Computed values

formula & space group & case & functional & remark & result \\
\hline
PHF2 & P2_12_12_1 & -2.25% equibiaxial strain in (001), other strain components zero & rev-vdW-DF2 & doubtful & hole effective mass mh* harmonically averaged over directions 1.356 m_e \\
Pb2ZrSnO6 & Amm2 & - & DFT-PBEsol & - & hole effective mass mh* harmonically averaged over directions 0.638 m_e \\
MgAl2ZrO6 & P4/mmm & - & DFT-r2SCAN & doubtful & hole effective mass mh* harmonically averaged over directions 0.879 m_e \\
WMo3O12 & Pm & - & rev-vdW-DF2 & - & hole effective mass mh* harmonically averaged over directions 1.739 m_e \\
ScCdInO4 & Imma & -3% strain applied along the [100] axis & DFT-r2SCAN & doubtful & hole effective mass mh* harmonically averaged over directions 1.339 m_e \\
GaBP2 & R3m & - & DFT-PBEsol & - & hole effective mass mh* harmonically averaged over directions 0.258 m_e; VRH shear modulus G 80.80 GPa; Young's modulus (Voigt–Reuss–Hill average) 195.2 GPa; second-order elastic constant C11 212.8 GPa; second-order elastic constant C12 51.56 GPa \\
LaScAl2O6 & P-3m1 & - & revTPSS & - & hole effective mass mh* harmonically averaged over directions 1.640 m_e \\
bulk Janus 3R-MoSSe & - & - & PBE+D3(BJ) & - & hole effective mass mh* harmonically averaged over directions 0.764 m_e \\
MgZn3O4 & Amm2 & -1% strain applied along the [100] axis & DFT-PBEsol & - & hole effective mass mh* harmonically averaged over directions 0.605 m_e; strain energy 0.469 meV per atom; axial stress under uniaxial loading (tensile positive) -1.210 GPa \\
SiO2 & P1 & - & DFT-PBEsol & doubtful & hole effective mass mh* harmonically averaged over directions 4.629 m_e \\
CaCN2 & R-3m & +1.5% shear deformation between [0001] and [1-100] & DFT (LDA) & - & hole effective mass mh* harmonically averaged over directions 0.744 m_e; strain energy -0.007 meV per atom; τ -0.016 GPa \\
AlB5N3P3 & Amm2 & - & r2SCAN+rVV10 & - & hole effective mass mh* harmonically averaged over directions 0.247 m_e \\